DFT results

HSE06 hybrid DFT run on pyrochlore Sn2Lu2O7, Dy replacing Lu (Dy(Lu)), 1 out of 8 (remark: doubtful) finished: theoretical largest gap near EF = 4.386 eV
r2SCAN meta-GGA run on ZrZn3 (P63/mmc), Nb substituting for Zr, 1 in 6 finished: lattice parameter a = 5.803 angstrom, c lattice constant = 4.330 angstrom, ⟨d⟩ from the doped site to its 12 NNs = 2.805 angstrom, volumetric strain based on volume per atom = -1.390 %
DFT-LDA run on cubic Ni3Rh (Pm-3m), (111) face, 8.2 Å slab finished: electron spin polarization in an energy window around EF = -41.02 %, maximum site-projected spin moment = 0.683 Bohr magnetons
HSE06 hybrid DFT run on tetragonal Be2SSe (P-4m2), As replacing S (As(S)), 1 out of 16 finished: lattice parameter a = 3.551 angstrom, c lattice constant = 4.986 angstrom, ⟨d⟩ from the doped site to its 4 NNs = 2.243 angstrom, volumetric strain based on volume per atom = 0.607 %
r2SCAN+SOC run on orthorhombic Ru2BaGe2 (Fddd), (100) face, 9.5 Å slab (remark: doubtful: it includes the strain energy of another functional's geometry) finished: surface energy σ = 1.38 J/m^2
HSE12s run on Ag2CrO2 (P-3m1), (10-10) surface, 7.6 Å film (remark: doubtful: this k-mesh is coarse for a metal) finished: E_vac − EF = 4.94 eV
GGA-PBEsol run on Ru5Ni (R32) finished: V/N = 12.9 Å³/atom
r2SCAN+D3(BJ)-ATM run on Ti2Pd2InSb (Fdd2), Cd substituting for In, 1 in 4 (remark: doubtful: it includes the strain energy of another functional's geometry) finished: energy of substitution = 1.22 eV
GGA-PBEsol run on VWMo2Si8 (Cmm2), (010) surface, 11.7 Å film finished: E_vac − EF = 4.43 eV
r2SCAN meta-GGA run on orthorhombic Ti3TaSi2Ge2 (Pmm2), Nb replacing Ta (Nb(Ta)), 1 out of 4 finished: lattice parameter a = 3.632 angstrom, b = 4.548 angstrom, c lattice constant = 7.499 angstrom, ⟨d⟩ from the doped site to its 12 NNs = 2.834 angstrom, volumetric strain based on volume per atom = 0.057 %
PBEsol+DMFT run on tetragonal NiLa2N2 (I4/mmm), neutral N monovacancy (V(N)), periodic cell with 25 atoms finished: largest local d moment surviving at long times in the paramagnet = 0.010 Bohr magnetons, largest instantaneous d-shell magnetic moment = 0.863 Bohr magnetons
HSEsol run on monoclinic CdNa2SiSeS3 (Cm) finished: direction-averaged hole mass mh (harmonic mean) = 0.890 mₑ, ΔH_mix relative to Na2CdSiSe4 (I-42m) and Na2CdSiS4 (I-42m) = 2.516 meV per atom
r2SCAN meta-GGA run on tetragonal AuTi2 (I4/mmm), neutral Ti monovacancy (V(Ti)), periodic cell with 27 atoms finished: mean outward NN displacement Δr around the defect = -0.053 angstrom, maximum change in position of a host atom = 0.270 angstrom
SCAN+rVV10 run on monoclinic TiHfS4 (P21), (100) face, 17.4 Å slab finished: conduction band minimum below the vacuum level = 5.61 eV
vdW-DF2 run on hexagonal RhIrTa (P63/mmc), (10-10) face, 11.4 Å slab (remark: doubtful: it includes the strain energy of another functional's geometry) finished: surface energy σ = 1.85 J/m^2
DFT-LDA run on trigonal GeP (P-3m1), two-dimensional crystal, 3-layer-thick film finished: cleavage energy = 0.51 J/m^2
r2SCAN meta-GGA run on K4PbF6 (R-3c), neutral Cu interstitial, 44-atom cell, from the pure elements (remark: doubtful: the cell, or its vacuum, may be too small for this result) finished: ΔEf = 2.21 eV
WC run on Al2BAs3 (Imm2), (010) surface, 11.4 Å film (remark: doubtful: it includes the strain energy of another functional's geometry) finished: surface energy σ = 1.02 J/m^2
r2SCAN+rVV10 run on monoclinic Cu5Mg (C2/m), (100) face, 11.6 Å slab finished: surface energy σ = 2.04 J/m^2
BLYP run on tetragonal AlPt3 (P4/mbm), Na replacing Al (Na(Al)), 1 out of 8 (remark: doubtful: it includes the strain energy of another functional's geometry) finished: energy of substitution = 2.95 eV
r2SCAN meta-GGA run on FeSb2O6, slab model of the (100) surface, film thickness ~9 Å finished: E_vac − EF = 5.83 eV
SevenNet-l3i5 (machine-learned potential) run on CaPtP (P63/mmc), (11-20) surface, 8.0 Å film finished: surface energy σ = 0.84 J/m^2
GGA-PBEsol run on FeCo2Ni2 (I4mm), (110) surface, 7.0 Å film finished: average distance from each atom to its closest neighbor = 2.399 angstrom, slab thickness between the outermost nuclei = 5.268 angstrom, shortest interatomic distance = 2.364 angstrom
GGA-PBEsol run on monoclinic GaRhLa2 (P21/m), (010) face, 7.8 Å slab finished: E_vac − EF = 2.96 eV